Computed values

Compound & Space group & Case & Method & Remark & Result \\
\hline
alpha-AuO₂F₆ & - & 4 GPa & CHGNet 0.3.0+D3(BJ) (machine-learned potential) & - & lowest optical phonon at the zone centre (negative if imaginary) 90.41 cm⁻¹ \\
NbSi₃C₃Sn & Pm & - & DFT-LDA & doubtful: it includes the strain energy of another functional's geometry & formation energy 0.45 eV/atom \\
CrFe2ScN & P4/mmm & - & PET-OMat-S (machine-learned potential) & - & elastic Debye temperature 493.0 K \\
Cs2NaLuF6 & Fm-3m & - & r2SCAN+SOC & - & volume 18.0 Å³/atom \\
WMo₅Al₂ & P4̄m2 & - & SevenNet-0 (machine-learned potential) & without LO-TO splitting & highest zone-center phonon frequency 305 cm-1 \\
PtAu & P4/nmm & 2 + 2 superlattice & r2SCAN meta-GGA & - & density 19.90 g/cm³; mean distance to the nearest neighbour 2.801 Å; lattice constant a 2.828 Å; lattice constant c 8.183 Å; mean distance from Au to its 12 nearest neighbours 2.877 Å; mean distance from Pt to its 12 nearest neighbours 2.824 Å \\
rhombohedral KNbO3 & R3m & +2% biaxial strain in the (11-20) plane & PET-OMat-S (machine-learned potential) & - & energy relative to the unstrained cell 6.203 meV/atom; mean in-plane stress, positive in tension 3.449 GPa \\
SnWMoS₆ & Cm & +2% [010] uniaxial strain, lateral dimensions fixed & MACE-MPA-0+D3(BJ) (machine-learned potential) & without LO-TO splitting & highest zone-center phonon frequency 399 cm-1 \\
BeHgS₂ & Pmn2₁ & - & HSE06 hybrid DFT & - & calculated band gap 2.02 eV \\
W₂Ru & P4/mmm & - & PBEsol+DMFT & - & largest lasting moment of a d shell in the paramagnet 0.213 μB; largest instantaneous moment of a d shell 1.548 μB; mass enhancement of the quasiparticles 1.128 \\
CsRb2NbSe3Te & Cm & +3% uniaxial strain along [010] & HISS & - & calculated band gap 2.93 eV \\
Cu₂As & P4/nmm & - & rev-vdW-DF2 & - & density of states within about 0.2 eV of the Fermi level 0.331 states/eV per atom \\
CaGe₄O₉ & C2 & biaxial ε∥ = +1%, (010) plane & HSE06 hybrid DFT & - & calculated band gap 5.10 eV \\
Sc2SbS & C2/m & - & MS1 & - & calculated band gap 0.00 eV \\
Cr₃Co & Pmmm & - & PBEsol+SOC & - & density of states within about 0.2 eV of the Fermi level 1.147 states/eV per atom \\
AgHgBi₂As₂ & Pm & - & PET-OMat-S (machine-learned potential) & - & bulk modulus 35 GPa \\